DFT results

[r²SCAN] cubic AgCo2Te4 (Fd-3m): reflectance (450 nm) = 43 %, reflectance (550 nm) = 42 %, reflectance (633 nm) = 47 %, reflectance (650 nm) = 49 %
[r²SCAN] orthorhombic Mg3Zn2Ga3 (Cmcm): reflectance (450 nm) = 75 %, reflectance (550 nm) = 71 %, reflectance (633 nm) = 67 %, reflectance (650 nm) = 67 %
[r²SCAN] hexagonal NbNiZn (P63/mmc): reflectance (450 nm) = 61 %, reflectance (550 nm) = 64 %, reflectance (633 nm) = 64 %, reflectance (650 nm) = 63 %
[r²SCAN] Zr8Mn (I4/mmm): reflectance (450 nm) = 54 %, reflectance (550 nm) = 55 %, reflectance (633 nm) = 59 %, reflectance (650 nm) = 60 %